Computed values

r2SCAN predicts that a Ga atom (bonded to 4 O; 2.54 Å from the defect) at interstitial H (charge -1; as a hydroxyl; nearest metals Ga at 2.4 Å, Ga at 2.4 Å, Ga at 2.5 Å, Ga at 3.0 Å and Ga at 3.2 Å) in Ga2O3 (amorphous) (remark: such values missed their lab check; a learned potential made the glass; metals trap two of the electrons) has a gallium-71 quadrupolar coupling C_Q of 17.8 MHz and a quadrupole asymmetry parameter η of 0.75.
PBEsol on HSE06 geometries gives a Ni atom occupying an Y lattice site (NiY) in cubic yttrium sesquioxide in Ia-3, #206 (charge 0, spin 1/2, on the Y site with 6 O at a mean 2.28 Å, about Ci symmetry, nucleus: O with 3 Y at 2.20 to 2.25 Å and 1 Ni at 2.33 Å, 2.33 Å from the atom with the most spin, mean of 2 alike) an a_iso(¹⁷O) of -35.8 MHz, a uniaxial hyperfine constant b of the oxygen-17 nucleus (A∥ = a + 2b) of -16.8 MHz, an e²qQ/h for ¹⁷O of -3.05 MHz and a Voronoi spin population of the atom of 0.110 electrons.
rev-vdW-DF2 gives CH adsorbed on silicon-terminated TaSi2(10-12) after deposition of 7.9 at./nm² of silicon (supercell area of 1.53 nm²) a closest C(ads)–Si(surf) contact of 1.89 Å and a carbon–hydrogen bond length in the adsorbate of 1.10 Å.
r2SCAN on r2SCAN+rVV10 geometries gives a C atom (bonded to 2 O and C, and to W of the surface) of intact adsorbed CF3COOH on adsorbate-free W(110) (areal coverage of 0.88 per square nanometer) a ground-state Bader charge of C of 0.68 e, a C Bader charge (core-hole state, incl. hole charge) of -0.07 e and a gain in QTAIM electron population of the adsorbate due to the core hole (exaggerates the charge transfer) of 0.63.